Calculated properties

Crystal & Symmetry & Functional & Sunlight absorbed by an opaque piece [%] & Daylight through a 10 nm film [%] & Width of hyperbolic range [eV] & Mean interband ε2 from 800 to 2500 nm \\
\hline
hexagonal La5Ge3P & P63/mcm, No. 193 & DFT-r2SCAN & 54 & 27 & 0.00 & 22 \\
orthorhombic CaGaAs & Pnma, No. 62 & DFT-r2SCAN & 59 & 25 & 0.00 & 7.6 \\
monoclinic YbThGe2O7 & C2, No. 5 & DFT-r2SCAN & 90 & 92 & 0.00 & 1.9 \\
trigonal TaHS & P-3m1, No. 164 & r2SCAN+rVV10 & 64 & 39 & 0.00 & 7.1 \\